Relaxed structures from a DFT study of Ru substituting for Al at the coincidence interface of NiAl(110) with Ru(0001)

They can include metastable forms and reference structures, such as a clean host or a free molecule. Learned potentials proposed many of the starting structures, and made any amorphous part.

A periodic cell (Al55Ni56Ru61), relaxed in r2SCAN with the first 31 atoms held:
172
Lattice="0 8.0993 0 -11.4542 -4.0497 0 -1.27 0 22.9982" pbc="T T T"
Ru -9.828 -2.694 18.972
Ru -12.131 -1.323 18.952
Ru -7.493 -1.332 18.971
Ru -9.79 0.001 18.965
Ru -5.289 0.001 19.039
Ru -12.131 1.324 18.952
Ru -7.493 1.334 18.971
Ru -2.93 1.272 18.964
Ru -9.828 2.695 18.972
Ru -5.188 2.766 18.962
Ru -12.036 4.05 19.011
Ru -7.566 4.05 18.987
Ru -5.188 5.334 18.962
Ru -2.93 6.829 18.964
Ru -2.924 4.05 19.089
Al -11.429 -2.161 21.174
Al -8.602 -2.043 21.175
Ni -7.287 0.001 21.225
Ni -4.118 0.001 21.246
Ni -1.669 0.001 21.24
Al -5.777 1.871 21.181
Al -8.602 2.044 21.175
Al -11.429 2.162 21.174
Al -2.874 2.252 21.186
Ni -9.928 4.05 21.223
Ni -4.55 4.05 21.21
Ni -1.196 4.05 21.193
Al -2.874 5.849 21.186
Al -5.777 6.229 21.181
Ni -10.062 0.001 21.402
Ni -7.091 4.05 21.38
Ni -8.775 -2.046 0.236
Ni -5.89 -2.004 0.238
Al -4.448 0.001 0.213
Ni -8.774 2.049 0.236
Ni -5.89 2.008 0.238
Ni -3.033 2.037 0.205
Ni -0.18 2.038 0.203
Al -10.225 4.05 0.196
Al -1.606 4.051 0.223
Ni -3.032 6.066 0.205
Ni -0.181 6.064 0.203
Al -10.213 0.003 0.304
Al -7.332 0.001 0.277
Al -1.612 0.002 0.298
Al -7.32 4.052 0.259
Al -4.451 4.052 0.316
Ni -8.778 4.053 2.243
Al -10.209 -2.024 2.267
Al -7.334 -2.022 2.267
Ni -8.768 0.003 2.29
Ni -5.887 0.003 2.259
Ni -3.046 0.003 2.264
Ni -0.171 0.003 2.255
Al -10.209 2.029 2.267
Al -7.333 2.028 2.267
Al -4.46 2.027 2.273
Al -1.607 2.029 2.266
Ni -5.902 4.053 2.289
Ni -3.023 4.051 2.301
Ni -0.191 4.053 2.297
Al -4.459 6.078 2.272
Al -1.608 6.075 2.266
Ni -11.642 -2.014 4.312
Ni -8.764 -2.014 4.289
Al -10.205 0.002 4.307
Al -7.322 0.002 4.297
Al -4.489 0.002 4.279
Al -1.608 0.002 4.275
Ni -11.641 2.018 4.312
Ni -8.764 2.018 4.288
Ni -5.907 2.037 4.294
Ni -3.029 2.033 4.315
Al -10.184 4.052 4.265
Al -7.349 4.052 4.29
Al -4.464 4.052 4.308
Al -1.609 4.052 4.319
Ni -5.907 6.067 4.294
Ni -3.028 6.069 4.317
Ni -3.108 0.001 6.224
Ni -11.559 4.052 6.214
Al -10.198 -2.014 6.327
Al -7.34 -2.022 6.324
Ni -11.665 0.002 6.329
Ni -8.746 0.001 6.306
Al -10.197 2.018 6.326
Al -7.341 2.024 6.324
Al -4.475 2.033 6.329
Ni -5.923 4.05 6.301
Ni -8.785 4.051 6.324
Ni -3.009 4.051 6.337
Al -4.476 6.068 6.33
Ni -5.901 0.001 6.354
Al -1.606 1.963 6.404
Al -1.606 6.139 6.406
Al -10.186 0.002 8.287
Ru -1.601 -0.001 8.277
Al -4.492 4.049 8.31
Al -7.353 4.052 8.302
Ni -11.591 -1.959 8.428
Ni -8.772 -2.049 8.376
Al -7.356 0.002 8.362
Al -4.384 0.004 8.365
Ni -11.586 1.964 8.428
Ni -5.914 1.995 8.362
Ni -8.773 2.054 8.375
Ni -3.074 2.095 8.419
Al -10.285 4.053 8.361
Al -1.603 4.054 8.403
Ni -3.082 6.007 8.419
Ni -5.912 6.108 8.363
Ni -5.932 4.055 10.192
Ni -8.886 0.005 10.28
Ni -2.89 0.011 10.331
Al -10.161 -2.207 10.424
Al -7.319 -1.951 10.428
Ni -11.38 0.006 10.393
Ni -5.93 0.005 10.355
Al -4.519 1.95 10.434
Al -7.32 1.961 10.428
Al -10.161 2.219 10.425
Al -1.628 2.22 10.399
Ni -11.841 4.057 10.4
Ni -8.608 4.055 10.374
Ni -3.259 4.055 10.412
Al -1.631 5.893 10.394
Al -4.516 6.161 10.437
Ru -10.487 4.055 12.544
Ru -1.404 4.057 12.521
Ru -10.566 -1.267 12.642
Ru -5.946 -1.343 12.628
Ru -8.179 0.006 12.613
Ru -3.723 0.006 12.618
Ru -10.565 1.278 12.642
Ru -1.365 1.29 12.647
Ru -5.946 1.353 12.629
Ru -8.276 2.738 12.633
Ru -3.629 2.717 12.645
Ru -5.949 4.057 12.638
Ru -8.278 5.372 12.633
Ru -3.63 5.392 12.648
Ru -1.366 6.818 12.645
Ru -9.799 -2.688 14.74
Ru -12.091 -1.348 14.713
Ru -7.501 -1.349 14.742
Ru -9.762 0.005 14.733
Ru -2.92 1.344 14.725
Ru -12.092 1.357 14.712
Ru -7.499 1.358 14.744
Ru -9.8 2.696 14.74
Ru -5.203 2.714 14.729
Ru -7.5 4.055 14.717
Ru -5.203 5.395 14.732
Ru -2.919 6.764 14.723
Ru -5.229 0.005 14.758
Ru -12.062 4.052 14.781
Ru -2.921 4.052 14.775
Ru -3.707 0.001 16.839
Ru -10.535 4.051 16.845
Ru -1.391 4.053 16.814
Ru -5.964 -1.356 16.863
Ru -10.558 -1.338 16.874
Ru -8.253 0 16.878
Ru -10.558 1.34 16.876
Ru -1.386 1.344 16.884
Ru -5.962 1.359 16.864
Ru -8.266 2.704 16.864
Ru -3.668 2.699 16.878
Ru -5.992 4.05 16.886
Ru -8.265 5.398 16.867
Ru -3.668 5.403 16.878
Ru -1.386 6.757 16.883

A periodic cell (Al55Ni56Ru61), relaxed in r2SCAN with the first 31 atoms held:
172
Lattice="0 8.0993 0 -11.4542 -4.0497 0 -1.27 0 22.9982" pbc="T T T"
Ru -9.828 -2.694 18.972
Ru -12.131 -1.323 18.952
Ru -7.493 -1.332 18.971
Ru -9.79 0.001 18.965
Ru -5.289 0.001 19.039
Ru -12.131 1.324 18.952
Ru -7.493 1.334 18.971
Ru -2.93 1.272 18.964
Ru -9.828 2.695 18.972
Ru -5.188 2.766 18.962
Ru -12.036 4.05 19.011
Ru -7.566 4.05 18.987
Ru -5.188 5.334 18.962
Ru -2.93 6.829 18.964
Ru -2.924 4.05 19.089
Al -11.429 -2.161 21.174
Al -8.602 -2.043 21.175
Ni -7.287 0.001 21.225
Ni -4.118 0.001 21.246
Ni -1.669 0.001 21.24
Al -5.777 1.871 21.181
Al -8.602 2.044 21.175
Al -11.429 2.162 21.174
Al -2.874 2.252 21.186
Ni -9.928 4.05 21.223
Ni -4.55 4.05 21.21
Ni -1.196 4.05 21.193
Al -2.874 5.849 21.186
Al -5.777 6.229 21.181
Ni -10.062 0.001 21.402
Ni -7.091 4.05 21.38
Ni -8.78 -2.046 0.234
Ni -5.902 -2.005 0.24
Al -4.455 0.001 0.218
Ni -8.778 2.048 0.234
Ni -5.902 2.008 0.24
Ni -3.039 2.036 0.209
Ni -0.185 2.037 0.205
Al -10.231 4.05 0.198
Al -1.61 4.05 0.222
Ni -3.038 6.067 0.21
Ni -0.185 6.065 0.204
Al -10.216 0.002 0.304
Al -7.341 0 0.283
Al -1.619 0.002 0.3
Al -7.327 4.051 0.259
Al -4.461 4.051 0.314
Ni -8.789 4.051 2.235
Al -10.217 -2.026 2.269
Al -7.352 -2.023 2.278
Ni -8.784 0.002 2.303
Ni -5.902 0.001 2.265
Ni -3.055 0.002 2.284
Ni -0.182 0.001 2.26
Al -10.216 2.029 2.269
Al -7.352 2.025 2.278
Al -4.477 2.023 2.269
Al -1.614 2.028 2.268
Ni -5.919 4.051 2.291
Ni -3.036 4.051 2.286
Ni -0.198 4.052 2.294
Al -4.477 6.079 2.269
Al -1.615 6.074 2.267
Ni -11.64 -2.02 4.314
Ni -8.798 -2.014 4.314
Al -10.222 0 4.321
Al -7.346 0.001 4.306
Al -4.491 0 4.306
Al -1.628 0.001 4.29
Ni -11.64 2.019 4.312
Ni -8.799 2.014 4.313
Ni -5.919 2.029 4.296
Ni -3.059 2.025 4.296
Al -10.214 4.05 4.274
Al -7.365 4.05 4.291
Al -1.626 4.049 4.306
Al -4.489 4.05 4.303
Ni -5.92 6.071 4.296
Ni -3.058 6.075 4.297
Al -7.358 -2.016 6.323
Ni -11.661 -0.001 6.323
Ni -8.796 -0.001 6.325
Ni -5.915 -0.001 6.345
Ni -3.06 -0.001 6.332
Al -7.358 2.015 6.322
Al -4.494 2.021 6.327
Al -1.637 2.031 6.328
Ni -11.664 4.048 6.256
Ni -8.791 4.048 6.276
Ni -5.937 4.049 6.324
Ni -3.068 4.048 6.323
Al -4.493 6.077 6.327
Al -1.637 6.066 6.329
Al -10.231 -2.073 6.4
Al -10.231 2.07 6.399
Al -10.237 0 8.302
Al -1.544 -0.001 8.298
Al -4.499 4.049 8.31
Al -7.455 4.051 8.306
Ni -11.726 -1.956 8.395
Ni -8.747 -1.975 8.373
Al -7.363 0.001 8.382
Al -4.484 0.001 8.361
Ni -11.723 1.956 8.398
Ni -8.748 1.978 8.372
Ni -5.931 2.012 8.356
Ni -3.07 2.032 8.377
Ru -10.253 4.05 8.437
Al -1.661 4.051 8.389
Ni -5.93 6.088 8.357
Ni -3.072 6.068 8.378
Ni -5.958 4.049 10.167
Al -10.226 -2.296 10.347
Ni -8.964 0.002 10.321
Ni -2.975 0.001 10.257
Al -10.224 2.301 10.349
Al -7.337 -1.921 10.44
Ni -11.429 0.003 10.382
Ni -5.899 0.002 10.383
Al -7.338 1.924 10.44
Al -4.543 1.967 10.425
Al -1.685 2.242 10.433
Ni -3.294 4.05 10.414
Al -1.688 5.861 10.432
Al -4.544 6.133 10.426
Ni -12 4.051 10.47
Ni -8.533 4.053 10.457
Ru -10.475 4.054 12.498
Ru -1.398 4.055 12.531
Ru -10.547 -1.274 12.597
Ru -5.936 -1.345 12.635
Ru -8.163 0.005 12.621
Ru -3.708 0.007 12.615
Ru -10.548 1.282 12.598
Ru -5.937 1.353 12.636
Ru -3.619 2.711 12.645
Ru -5.943 4.057 12.62
Ru -3.619 5.396 12.647
Ru -1.353 1.295 12.66
Ru -8.26 2.732 12.651
Ru -8.26 5.375 12.651
Ru -1.353 6.811 12.659
Ru -9.796 -2.689 14.727
Ru -12.074 -1.345 14.707
Ru -9.76 0.004 14.716
Ru -2.912 1.346 14.727
Ru -12.075 1.352 14.707
Ru -9.796 2.696 14.727
Ru -5.195 2.716 14.73
Ru -7.49 4.055 14.722
Ru -5.195 5.392 14.733
Ru -2.912 6.762 14.726
Ru -7.492 -1.349 14.75
Ru -5.215 0.005 14.753
Ru -7.491 1.357 14.752
Ru -12.055 4.052 14.788
Ru -2.915 4.052 14.773
Ru -3.7 0.001 16.84
Ru -10.528 4.051 16.841
Ru -1.385 4.052 16.811
Ru -5.958 -1.356 16.864
Ru -10.552 -1.337 16.873
Ru -8.253 0 16.877
Ru -10.552 1.339 16.874
Ru -1.38 1.345 16.883
Ru -5.956 1.359 16.865
Ru -8.264 2.704 16.865
Ru -3.664 2.699 16.878
Ru -5.987 4.05 16.885
Ru -8.263 5.397 16.867
Ru -3.663 5.403 16.879
Ru -1.38 6.755 16.882

A periodic cell (Al55Ni56Ru61), relaxed in r2SCAN with the first 31 atoms held:
172
Lattice="0 8.0993 0 -11.4542 -4.0497 0 -1.27 0 22.9982" pbc="T T T"
Ru -9.828 -2.694 18.972
Ru -12.131 -1.323 18.952
Ru -7.493 -1.332 18.971
Ru -9.79 0.001 18.965
Ru -5.289 0.001 19.039
Ru -12.131 1.324 18.952
Ru -7.493 1.334 18.971
Ru -2.93 1.272 18.964
Ru -9.828 2.695 18.972
Ru -5.188 2.766 18.962
Ru -12.036 4.05 19.011
Ru -7.566 4.05 18.987
Ru -5.188 5.334 18.962
Ru -2.93 6.829 18.964
Ru -2.924 4.05 19.089
Al -11.429 -2.161 21.174
Al -8.602 -2.043 21.175
Ni -7.287 0.001 21.225
Ni -4.118 0.001 21.246
Ni -1.669 0.001 21.24
Al -5.777 1.871 21.181
Al -8.602 2.044 21.175
Al -11.429 2.162 21.174
Al -2.874 2.252 21.186
Ni -9.928 4.05 21.223
Ni -4.55 4.05 21.21
Ni -1.196 4.05 21.193
Al -2.874 5.849 21.186
Al -5.777 6.229 21.181
Ni -10.062 0.001 21.402
Ni -7.091 4.05 21.38
Ni -8.764 -2.047 0.238
Ni -5.885 -2.007 0.236
Al -4.443 0 0.216
Ni -8.762 2.048 0.237
Ni -5.887 2.008 0.236
Ni -3.029 2.035 0.206
Ni -0.175 2.036 0.208
Al -10.218 4.049 0.202
Al -1.603 4.05 0.221
Ni -3.028 6.066 0.206
Ni -0.176 6.064 0.207
Al -10.203 0.002 0.301
Al -7.325 0 0.278
Al -1.605 0.001 0.301
Al -7.313 4.051 0.265
Al -4.449 4.05 0.316
Al -10.192 -2.029 2.263
Al -7.315 -2.026 2.278
Ni -8.75 0 2.291
Ni -5.876 0 2.257
Ni -3.035 0 2.273
Ni -0.163 0 2.275
Al -10.192 2.029 2.263
Al -7.314 2.026 2.279
Al -4.453 2.022 2.276
Al -1.602 2.026 2.267
Ni -5.887 4.05 2.301
Ni -3.016 4.049 2.296
Ni -8.763 4.05 2.251
Ni -0.179 4.05 2.278
Al -4.452 6.077 2.275
Al -1.603 6.073 2.267
Ni -11.615 -2.027 4.29
Ni -8.752 -2.022 4.29
Al -10.185 -0.002 4.295
Al -7.303 -0.001 4.301
Al -4.46 -0.002 4.295
Al -1.589 -0.002 4.292
Ni -11.614 2.022 4.289
Ni -8.754 2.018 4.29
Ni -5.872 2.033 4.322
Ni -3.029 2.026 4.317
Al -10.183 4.048 4.293
Al -7.328 4.047 4.302
Al -4.446 4.047 4.318
Al -1.592 4.048 4.303
Ni -5.872 6.061 4.321
Ni -3.03 6.069 4.318
Al -10.185 -2.031 6.321
Al -7.323 -2.035 6.32
Ni -11.608 -0.003 6.308
Ni -8.744 -0.005 6.313
Ni -5.887 -0.004 6.328
Ni -3 -0.004 6.269
Al -10.185 2.024 6.321
Al -7.324 2.027 6.319
Al -1.578 2.028 6.331
Ni -11.61 4.045 6.327
Ni -8.777 4.046 6.323
Ni -5.87 4.045 6.316
Ni -3.01 4.046 6.325
Al -1.579 6.064 6.331
Al -4.436 1.973 6.401
Al -4.437 6.118 6.401
Al -10.181 -0.004 8.283
Al -7.28 -0.006 8.34
Al -1.648 -0.004 8.304
Al -7.336 4.046 8.318
Al -4.438 4.044 8.316
Ni -11.602 -2.03 8.389
Ni -8.759 -2.04 8.356
Ni -11.599 2.024 8.388
Ni -8.759 2.032 8.355
Ni -5.934 2.046 8.354
Ni -2.95 2.096 8.4
Al -10.191 4.048 8.371
Al -1.551 4.049 8.382
Ni -5.928 6.042 8.355
Ni -2.957 5.998 8.401
Ru -4.393 -0.002 8.473
Ni -8.828 -0.005 10.234
Ni -5.867 4.039 10.216
Ni -11.725 4.05 10.335
Al -10.128 -2.184 10.41
Al -7.31 -2.012 10.424
Ni -11.321 0.001 10.397
Ni -6.088 -0.001 10.423
Al -4.452 1.809 10.376
Al -7.317 2.003 10.426
Al -10.128 2.182 10.409
Al -1.563 2.274 10.427
Ni -8.626 4.048 10.39
Ni -3.267 4.05 10.417
Al -1.565 5.828 10.426
Al -4.453 6.287 10.38
Ni -2.667 0 10.455
Ru -1.411 4.056 12.517
Ru -5.955 -1.359 12.629
Ru -10.578 -1.272 12.644
Ru -8.177 0.007 12.587
Ru -3.735 0.008 12.621
Ru -10.578 1.282 12.646
Ru -1.379 1.28 12.639
Ru -5.954 1.369 12.628
Ru -8.288 2.737 12.643
Ru -3.654 2.711 12.617
Ru -10.496 4.054 12.556
Ru -8.289 5.373 12.641
Ru -3.654 5.397 12.621
Ru -1.378 6.827 12.637
Ru -5.966 4.059 12.653
Ru -9.808 -2.689 14.743
Ru -12.101 -1.345 14.72
Ru -7.507 -1.346 14.739
Ru -9.772 0.004 14.727
Ru -2.929 1.349 14.72
Ru -12.1 1.353 14.721
Ru -7.505 1.355 14.741
Ru -9.809 2.695 14.742
Ru -5.209 2.714 14.73
Ru -7.51 4.056 14.726
Ru -5.209 5.396 14.733
Ru -2.929 6.76 14.718
Ru -5.24 0.005 14.754
Ru -12.069 4.052 14.776
Ru -2.93 4.052 14.762
Ru -3.708 0.001 16.833
Ru -10.54 4.051 16.845
Ru -1.399 4.052 16.816
Ru -5.967 -1.355 16.864
Ru -10.562 -1.338 16.872
Ru -8.259 0 16.875
Ru -10.562 1.339 16.875
Ru -1.39 1.346 16.883
Ru -5.966 1.358 16.864
Ru -8.269 2.702 16.866
Ru -3.672 2.699 16.875
Ru -5.995 4.05 16.888
Ru -8.269 5.399 16.868
Ru -3.671 5.403 16.875
Ru -1.39 6.757 16.882

A periodic cell (Al55Ni56Ru61), relaxed in r2SCAN with the first 31 atoms held:
172
Lattice="0 8.0993 0 -11.4542 -4.0497 0 -1.27 0 22.9982" pbc="T T T"
Ru -9.828 -2.694 18.972
Ru -12.131 -1.323 18.952
Ru -7.493 -1.332 18.971
Ru -9.79 0.001 18.965
Ru -5.289 0.001 19.039
Ru -12.131 1.324 18.952
Ru -7.493 1.334 18.971
Ru -2.93 1.272 18.964
Ru -9.828 2.695 18.972
Ru -5.188 2.766 18.962
Ru -12.036 4.05 19.011
Ru -7.566 4.05 18.987
Ru -5.188 5.334 18.962
Ru -2.93 6.829 18.964
Ru -2.924 4.05 19.089
Al -11.429 -2.161 21.174
Al -8.602 -2.043 21.175
Ni -7.287 0.001 21.225
Ni -4.118 0.001 21.246
Ni -1.669 0.001 21.24
Al -5.777 1.871 21.181
Al -8.602 2.044 21.175
Al -11.429 2.162 21.174
Al -2.874 2.252 21.186
Ni -9.928 4.05 21.223
Ni -4.55 4.05 21.21
Ni -1.196 4.05 21.193
Al -2.874 5.849 21.186
Al -5.777 6.229 21.181
Ni -10.062 0.001 21.402
Ni -7.091 4.05 21.38
Ni -8.779 -2.047 0.234
Ni -5.901 -2.006 0.236
Al -4.459 0.001 0.217
Ni -8.777 2.05 0.235
Ni -5.901 2.009 0.236
Ni -3.046 2.037 0.21
Ni -0.187 2.037 0.209
Al -10.23 4.05 0.203
Al -1.616 4.051 0.22
Ni -3.044 6.067 0.21
Ni -0.188 6.066 0.208
Al -10.218 0.003 0.3
Al -7.339 0.001 0.279
Al -1.622 0.003 0.302
Al -7.329 4.052 0.264
Al -4.465 4.052 0.318
Al -10.215 -2.026 2.268
Al -7.349 -2.022 2.277
Ni -8.782 0.003 2.283
Ni -5.905 0.002 2.259
Ni -3.068 0.003 2.284
Ni -0.187 0.003 2.271
Al -10.215 2.032 2.268
Al -7.349 2.027 2.278
Al -4.488 2.025 2.279
Al -1.624 2.029 2.262
Ni -8.788 4.052 2.258
Ni -5.921 4.053 2.301
Ni -3.041 4.052 2.289
Ni -0.202 4.053 2.284
Al -4.487 6.079 2.279
Al -1.625 6.076 2.262
Ni -11.654 -2.025 4.291
Ni -8.783 -2.024 4.313
Al -10.227 0.003 4.297
Al -7.35 0.002 4.295
Al -4.507 0.002 4.307
Al -1.633 0.002 4.292
Ni -11.655 2.029 4.29
Ni -8.784 2.028 4.313
Ni -5.941 2.038 4.324
Ni -3.061 2.026 4.298
Al -10.219 4.051 4.291
Al -7.371 4.052 4.311
Al -4.49 4.052 4.31
Al -1.627 4.052 4.305
Ni -5.941 6.065 4.323
Ni -3.06 6.078 4.298
Al -10.241 -2.031 6.331
Ni -11.663 0.001 6.333
Ni -8.817 0.001 6.274
Ni -5.928 0.001 6.333
Ni -3.073 0.001 6.316
Al -10.241 2.034 6.329
Al -4.493 2.032 6.325
Al -1.633 2.029 6.326
Ni -11.664 4.051 6.303
Ni -8.811 4.051 6.318
Ni -5.951 4.051 6.316
Ni -3.043 4.051 6.329
Al -4.494 6.071 6.324
Al -1.633 6.074 6.325
Al -7.382 -1.976 6.398
Al -7.382 1.979 6.398
Al -10.18 0.001 8.301
Al -1.641 0.002 8.286
Al -7.388 4.052 8.308
Al -4.491 4.052 8.321
Ni -8.87 -2.096 8.399
Ni -11.682 -2.015 8.392
Al -4.531 0.004 8.353
Ni -11.68 2.019 8.391
Ni -3.061 2.04 8.367
Ni -8.871 2.1 8.396
Ni -5.892 2.051 8.355
Al -10.279 4.052 8.378
Al -1.635 4.053 8.38
Ni -5.892 6.055 8.355
Ni -3.063 6.064 8.366
Ru -7.429 0.002 8.471
Ni -5.978 4.053 10.21
Ni -11.526 0.005 10.346
Ni -2.973 0.005 10.264
Al -10.253 -2.262 10.424
Al -7.378 -1.825 10.383
Ni -9.127 0.002 10.436
Ni -5.764 0.004 10.425
Al -7.38 1.831 10.381
Al -4.527 2.003 10.423
Al -1.688 2.21 10.416
Al -10.253 2.269 10.423
Ni -11.962 4.053 10.4
Ni -8.59 4.052 10.396
Ni -3.243 4.053 10.408
Al -1.69 5.897 10.413
Al -4.526 6.104 10.423
Ru -10.483 4.053 12.52
Ru -5.936 -1.358 12.628
Ru -10.545 -1.266 12.626
Ru -8.158 0.004 12.627
Ru -3.716 0.006 12.602
Ru -10.544 1.274 12.626
Ru -5.936 1.365 12.631
Ru -8.254 2.736 12.613
Ru -3.612 2.716 12.648
Ru -5.929 4.056 12.644
Ru -1.398 4.056 12.551
Ru -8.255 5.372 12.613
Ru -1.345 1.295 12.652
Ru -3.614 5.39 12.65
Ru -1.344 6.812 12.65
Ru -9.788 -2.69 14.721
Ru -7.489 -1.353 14.743
Ru -12.079 -1.347 14.717
Ru -9.753 0.004 14.737
Ru -5.218 0.004 14.748
Ru -2.909 1.341 14.724
Ru -12.079 1.353 14.717
Ru -7.488 1.36 14.745
Ru -9.788 2.697 14.72
Ru -5.193 2.712 14.734
Ru -7.489 4.054 14.712
Ru -5.193 5.396 14.737
Ru -2.909 6.765 14.722
Ru -12.052 4.052 14.784
Ru -2.913 4.052 14.778
Ru -3.7 0.001 16.838
Ru -10.526 4.051 16.84
Ru -1.385 4.052 16.817
Ru -5.958 -1.355 16.864
Ru -10.552 -1.34 16.872
Ru -8.248 -0.001 16.877
Ru -10.551 1.34 16.874
Ru -1.38 1.344 16.882
Ru -5.957 1.357 16.865
Ru -8.261 2.704 16.863
Ru -3.662 2.697 16.88
Ru -5.987 4.049 16.884
Ru -8.26 5.396 16.865
Ru -3.661 5.405 16.88
Ru -1.38 6.757 16.881

A slab (Al55Ni56Ru61), relaxed in r2SCAN with the first 31 atoms held:
172
Lattice="0 8.0993 0 -11.4542 -4.0497 0 0 0 33.82" pbc="T T F"
Ru -9.828 -2.691 12.832
Ru -7.493 -1.33 12.831
Ru -9.79 0.003 12.825
Ru -7.493 1.337 12.831
Ru -2.93 1.274 12.824
Ru -9.828 2.698 12.832
Ru -0.677 2.729 12.812
Ru -5.188 2.769 12.822
Ru -7.566 4.053 12.847
Ru -5.188 5.337 12.822
Ru -0.677 5.376 12.812
Ru -2.93 6.832 12.824
Ru -5.289 0.003 12.898
Ru -0.582 0.003 12.871
Ru -2.924 4.053 12.949
Al -11.429 -2.158 15.034
Al -8.602 -2.04 15.035
Al -5.777 -1.868 15.041
Al -5.777 1.874 15.041
Al -8.602 2.047 15.035
Al -11.429 2.165 15.034
Al -2.874 2.255 15.046
Al -2.874 5.851 15.046
Ni -7.287 0.003 15.085
Ni -4.118 0.003 15.106
Ni -1.669 0.003 15.1
Ni -9.928 4.053 15.083
Ni -4.55 4.053 15.07
Ni -1.196 4.053 15.053
Ni -7.091 4.053 15.24
Ni -10.062 0.003 15.262
Ru -8.252 -2.699 6.513
Ru -5.961 -1.35 6.513
Ru -10.544 -1.344 6.512
Ru -8.248 0.006 6.511
Ru -3.679 0.006 6.515
Ru -10.544 1.349 6.513
Ru -5.961 1.357 6.514
Ru -1.383 1.355 6.516
Ru -8.253 2.706 6.512
Ru -3.672 2.697 6.515
Ru -10.537 4.055 6.505
Ru -5.963 4.056 6.519
Ru -1.385 4.055 6.509
Ru -3.673 5.409 6.515
Ru -1.383 6.751 6.516
Ru -9.795 -2.693 8.586
Ru -7.506 -1.347 8.592
Ru -9.793 0.002 8.575
Ru -5.219 0.003 8.58
Ru -0.631 0.003 8.588
Ru -7.505 1.353 8.594
Ru -2.922 1.353 8.586
Ru -9.795 2.699 8.586
Ru -5.214 2.706 8.592
Ru -0.631 2.7 8.582
Ru -7.505 4.052 8.574
Ru -2.928 4.053 8.588
Ru -5.214 5.4 8.595
Ru -0.631 5.406 8.582
Ru -2.923 6.752 8.584
Ru -8.268 -2.701 10.733
Ru -10.56 -1.337 10.742
Ru -5.967 -1.349 10.731
Ru -8.264 0.003 10.732
Ru -3.708 0.003 10.7
Ru -10.56 1.343 10.742
Ru -1.39 1.345 10.745
Ru -5.967 1.355 10.729
Ru -8.268 2.706 10.734
Ru -3.672 2.702 10.743
Ru -10.546 4.052 10.699
Ru -5.995 4.053 10.741
Ru -1.402 4.053 10.681
Ru -3.672 5.404 10.742
Ru -1.39 6.76 10.746
Ni -10.046 -2.045 17.096
Ni -7.156 -2.003 17.098
Al -8.601 0.002 17.134
Al -5.712 0.003 17.076
Al -0.042 0.002 17.06
Ni -7.156 2.008 17.098
Ni -4.298 2.036 17.064
Ni -1.451 2.036 17.062
Ni -10.045 2.051 17.096
Al -8.59 4.053 17.118
Al -2.874 4.052 17.074
Ni -4.298 6.069 17.064
Ni -1.452 6.068 17.061
Al -2.879 0.003 17.163
Al -5.719 4.052 17.169
Al -0.029 4.053 17.155
Al -8.601 -2.023 19.121
Al -5.721 -2.019 19.131
Ni -10.045 0.003 19.138
Ni -7.153 0.003 19.113
Ni -4.306 0.003 19.147
Ni -1.443 0.002 19.139
Al -8.601 2.028 19.12
Al -5.721 2.024 19.131
Al -2.874 2.028 19.129
Al -0.027 2.023 19.127
Ni -10.048 4.052 19.102
Ni -7.162 4.052 19.142
Ni -4.283 4.052 19.134
Ni -1.463 4.053 19.131
Al -2.874 6.077 19.129
Al -0.027 6.082 19.126
Ni -10.034 -2.021 21.138
Ni -7.171 -2.025 21.14
Al -8.598 0.002 21.141
Ni -10.034 2.025 21.139
Ni -7.171 2.029 21.142
Al -8.607 4.052 21.14
Al -5.733 4.052 21.149
Al -0.015 4.051 21.148
Al -5.739 0.001 21.159
Al -2.873 0.002 21.174
Al -0.009 0.003 21.154
Ni -4.29 2.018 21.178
Ni -1.456 2.017 21.177
Al -2.872 4.052 21.17
Ni -4.29 6.085 21.179
Ni -1.456 6.086 21.176
Al -11.448 -2.033 23.166
Al -8.602 -2.023 23.16
Al -5.754 -2.013 23.167
Ni -10.026 0.002 23.18
Ni -7.191 0.002 23.179
Ni -4.296 0.001 23.192
Ni -1.45 0.002 23.191
Al -11.448 2.037 23.166
Al -8.602 2.026 23.161
Al -5.755 2.017 23.167
Ni -10.012 4.051 23.178
Ni -7.179 4.051 23.179
Ni -4.352 4.051 23.163
Ni -1.394 4.052 23.164
Al -2.873 2.083 23.257
Al -2.873 6.019 23.257
Ni -10.009 -2.022 25.183
Ni -7.194 -2.025 25.183
Al -8.608 0.002 25.207
Al -5.767 0.001 25.212
Al -2.873 0.002 25.206
Ni -10.009 2.026 25.184
Ni -7.193 2.027 25.184
Ni -4.394 1.998 25.195
Ni -1.355 1.998 25.197
Al -11.435 4.052 25.212
Al -8.594 4.051 25.207
Al -5.734 4.052 25.192
Al -0.015 4.051 25.194
Ni -4.393 6.105 25.197
Ni -1.354 6.105 25.195
Ru -2.873 4.051 25.266
Ni -10.014 0.002 27.135
Ni -7.2 0.002 27.138
Ni -4.316 0.001 27.115
Ni -1.431 0.002 27.116
Ni -10.003 4.051 27.137
Ni -7.187 4.051 27.134
Ni -4.448 4.052 27.15
Al -2.875 2.071 27.185
Ni -1.3 4.05 27.152
Al -2.873 6.031 27.185
Al -11.431 -2.037 27.336
Al -8.601 -2.023 27.32
Al -5.771 -2.009 27.335
Al -11.433 2.041 27.337
Al -8.601 2.027 27.32
Al -5.769 2.012 27.337
